Formula & Case & Theory & Effective coordination number of Ti & Mean bond length of Ti [Å] & Effective coordination number of Hf & Mean bond length of Hf [Å] & Effective coordination number of O & Mean bond length of O [Å] \\
\hline
antipolar orthorhombic (Pbca) HfO2 with Ti on 12.5% of the cation sites & clamped to the polar phase's (001) plane at -2% biaxial strain, in its own lowest orientation, one quasi-random Hf28Ti4O64 cell & r²SCAN+rVV10 & 6.4 & 2.041 & 6.8 & 2.130 & 3.4 & 2.114 \\